trigonal lithium aluminum disulfide (LiAlS2) in P3m1, no. 156 / r²SCAN+D3(BJ) / formation energy per atom -1.38 eV atom⁻¹
InGa3 in P63/mmc / PET-OMAD-S (machine-learned potential) / formation energy per atom 0.06 eV atom⁻¹
33R-silicon carbide / PET-OMat-S (machine-learned potential) / formation energy per atom -0.26 eV atom⁻¹ [measured: SiC (β, cubic, F-43m): formation enthalpy = -0.338 eV/atom (298 K)]
monoclinic ordered PtNiGe0.5Si1.5 in Pm, no. 6 / WC (remark: doubtful: it includes the strain energy of another functional's geometry) / formation energy per atom -0.54 eV atom⁻¹
trigonal Ti3Se5Te in P3m1, no. 156 / PBE+D3(BJ) / formation energy per atom -1.05 eV atom⁻¹
WGe in Pmma / SevenNet-l3i5 (machine-learned potential) / formation energy per atom 0.29 eV atom⁻¹
tetragonal ordered Zr0.5Ti0.5CoBi in P-4m2, no. 115 / PET-OMat-S+D3(BJ) (machine-learned potential) / formation energy per atom -0.38 eV atom⁻¹
Zn2HfZrO6 in Fm-3m / PBEsol / formation energy per atom -1.97 eV atom⁻¹
tetragonal RuCuAl in I4mm, no. 107 / PBEsol / formation energy per atom -0.16 eV atom⁻¹
layered hexagonal scandium nitride / PBEsol / formation energy per atom -1.98 eV atom⁻¹ [measured: ScN (Fm-3m): formation enthalpy = -284.5 kJ/mol, or -1.474 eV/atom (single crystal, 298 K)]
hexagonal AlB2Sb3 in P-6m2, no. 187 / PBEsol+D3(BJ) (remark: doubtful: it includes the strain energy of another functional's geometry) / formation energy per atom 0.58 eV atom⁻¹
hexagonal BiVSe4 in P-6m2, no. 187 / LDA (remark: doubtful: it includes the strain energy of another functional's geometry) / formation energy per atom -0.23 eV atom⁻¹
tetragonal ordered Ba0.5Sr0.5TiO3 in P4/mmm, no. 123 / PBE / formation energy per atom -3.12 eV atom⁻¹
monoclinic ordered AlP0.5As0.5 in Cm, no. 8 / PBE / formation energy per atom -0.56 eV atom⁻¹
orthorhombic Ni2Pt3PdSi3 in Amm2, no. 38 / r2SCAN (remark: doubtful: it includes the strain energy of another functional's geometry) / formation energy per atom -0.57 eV atom⁻¹
hexagonal TaMoCo6 in P-6m2, no. 187 / MS2 (remark: doubtful: it includes the strain energy of another functional's geometry) / formation energy per atom -0.14 eV atom⁻¹
tetragonal Ta3W2Pt5 in P4/mmm, no. 123 / LDA / formation energy per atom -0.47 eV atom⁻¹
cubic Heusler Mn3Ge / PBE (remark: doubtful) / formation energy per atom -0.12 eV atom⁻¹
tetragonal Li2SbNbO6 in P4/m, no. 83 / PBE (remark: doubtful: it includes the strain energy of another functional's geometry) / formation energy per atom -1.95 eV atom⁻¹
Cd3Sn5O8 in P4mm / PBE+D3 (remark: doubtful: it includes the strain energy of another functional's geometry) / formation energy per atom -1.06 eV atom⁻¹
trigonal Ga3PAsSb in P3m1, no. 156 / SevenNet-l3i5 (machine-learned potential) / formation energy per atom -0.26 eV atom⁻¹
Zr2TiC3 in P-3m1 / PBEsol (remark: doubtful: it includes the strain energy of another functional's geometry) / formation energy per atom -0.88 eV atom⁻¹
orthorhombic SnC2O6 in C222, no. 21 / LDA (remark: doubtful: it includes the strain energy of another functional's geometry) / formation energy per atom -1.16 eV atom⁻¹
rhombohedral SrLaFe2O6 in R32, no. 155 / PBEsol / formation energy per atom -2.34 eV atom⁻¹